Computed values

crystal & space group & system & method & remark & result \\
\hline
AgInHfS3 & Cmcm & (010) surface, 15.0 Å film & r2SCAN meta-GGA & doubtful: it includes the strain energy of another functional's geometry & E_surf 0.4 J/m2 \\
Ba2Zn2PBiO & P1 & - & HSE06 hybrid DFT & - & calculated energy gap 0.8 eV \\
(10-10)-oriented Ir5Co surface & P-62m, #189 & film thickness 8.1 Å & r2SCAN meta-GGA & not the ground state & magnetic moment per atom 0.4 μB/atom \\
Ba2IrGaN & P4/mmm & - & r2SCAN+D3(BJ) & - & N(E) within ~0.4 eV of EF 0.571 states/eV per atom \\
Na2CN2 & C2/m & (100) surface, 7.1 Å film & rev-vdW-DF2 & doubtful: it includes the strain energy of another functional's geometry & E_surf 0.7 J/m2 \\
PbSn2Se2Te & P21 & Au substituting for Sn, 1 in 8 & SCAN+rVV10 & - & calculated largest energy gap near the Fermi level 0.620 eV; calculated energy of the lowest unoccupied state relative to the highest occupied state 0.000 eV \\
Mg6W3O14N & Cm, #8 & dopants on nearby sites & PET-OMat-S (machine-learned potential) & - & pair interaction energy (negative = attractive) -2.180 eV \\
Rh4NiZnIn2 & P4/mmm, #123 & neutral missing indium atom (site 1 of 2), cell size N_atoms = 32 & DFT (PBEsol) & - & N(E) within ~0.4 eV of EF 0.890 states/eV per atom; spin polarisation near the Fermi level -24.51 %; total magnetic moment per cell 7.43 μB; largest on-site spin moment 0.885 μB \\
AgCu2GaS4 & Pmn21, #31 & neutral missing copper atom, cell size N_atoms = 32 & HSE06 hybrid DFT & - & N(E) within ~0.4 eV of EF 0.567 states/eV per atom \\
CaZrO3 (calcium zirconate) & - & (010)-oriented slab, about 10 Å thick, orientation given in the ordered crystal's axes, with strontium in place of the outermost calcium & mBEEF & - & calculated energy gap 1.5 eV \\
(11-20)-oriented BaBePH surface & P3m1, #156 & film thickness 13.9 Å & rVV10+SOC & - & calculated lowest direct bandgap 1.708 eV \\
MgCdZnO3 & P2/m, #10 & neutral magnesium on the zinc site (site 1 of 2), cell size N_atoms = 24 & r2SCAN meta-GGA & - & average outward relaxation of the first-neighbor shell around the defect -0.016 angstrom; maximum displacement of a host atom from its unrelaxed position 0.025 angstrom \\
Ag3GaBi3S8 & R-3m & neutral Ag interstitial, 30-atom cell, from the pure elements & r2SCAN+D3(BJ)+SOC & doubtful: it includes the strain energy of another functional's geometry & defect formation energy -0.6 eV \\
ScV2B6 & P6/mmm, #191 & neutral boron interstitial, 27-atom supercell, referenced to the pure elements & DFT-LDA & doubtful: it includes the strain energy of another functional's geometry & defect formation energy 3.2 eV \\
Bi5SbS4Te5 & Cm, #8 & 2D sheet, 1-layer slab & SG4 & - & electron affinity (EA) 4.6 eV \\
(110)-oriented MnAl4 surface & I4/m, #87 & film thickness 8.8 Å & WC & - & E_vac − EF 3.9 eV \\